Compound & Symmetry & Case & Theory & Remark & Formation enthalpy [eV] \\
\hline
CSi₃ & P3m1 & neutral silicon vacancy (next to 3 C), in the carbon-rich limit, using a cell of 36 atoms & AM05 & doubtful: it includes the strain energy of another functional's geometry & 1.73 \\
GaAlNP & P3m1 & neutral interstitial copper atom, 36-atom supercell, elemental reference states & DFT-LDA & doubtful: it includes the strain energy of another functional's geometry & 1.14 \\
ordered Hf₀.₅Zr₀.₅S₂ & P-3m1 & neutral zirconium vacancy, 24-atom supercell, elemental reference states & PBE+D3(BJ) & doubtful & 9.30 \\
In₂AlSb₃ & P3m1 & neutral aluminum self-interstitial, 24-atom supercell, elemental reference states & r²SCAN+D4 & doubtful: it includes the strain energy of another functional's geometry & 2.18 \\
ordered GeS₀.₂₅Se₀.₅Te₀.₂₅ & Pm & neutral tellurium on the sulfur site, 32-atom supercell, elemental reference states & DFT-LDA & doubtful: it includes the strain energy of another functional's geometry & 0.59 \\
TiSnS₃Te & P3m1 & neutral titanium vacancy, 24-atom supercell, elemental reference states & PET-OMat-S (machine-learned potential) & doubtful: it includes the strain energy of another functional's geometry & 3.67 \\
ordered Cd₀.₇₅Hg₀.₂₅Te & Pm & neutral cadmium on the mercury site, 32-atom supercell, elemental reference states & revPBE & doubtful: it includes the strain energy of another functional's geometry & -0.34 \\
In₂AlP₂Sb & I4mm & neutral antimony on the phosphorus site (next to 5 In), 30-atom supercell, elemental reference states & PET-OMAD-S (machine-learned potential) & - & -0.05 \\
ordered AlP₀.₆As₀.₄ & Cm & neutral aluminum vacancy (site 2 of 5), 30-atom supercell, elemental reference states & MACE-MPA-0 (machine-learned potential) & - & 3.62 \\
BaSrZrNbO6 & F-43m & neutral Sr-on-Ba antisite, 40-atom cell, from the pure elements & PET-OMAD-S (machine-learned potential) & - & 0.10 \\
β-RuP₄ & P-1 & neutral phosphorus vacancy (site 6 of 6), in the phosphorus-rich limit, using a cell of 30 atoms & PW91 & doubtful: it includes the strain energy of another functional's geometry & 3.32 \\
ordered Hf₀.₂₅Zr₀.₇₅O₂ & I-42m & neutral interstitial hydrogen atom, 24-atom supercell, elemental reference states & SevenNet-l3i5 (machine-learned potential) & - & 1.78 \\